{"formula": "Ba2SnRuO6", "sg": "Fm-3m", "xc": "PBE", "net magnetization [μB/atom]": 0.22}
{"formula": "NiWO4", "sg": "P2/c", "case": "+0.75% biaxial strain in the (001) plane", "xc": "r2SCAN", "net magnetization [μB/atom]": 0.33}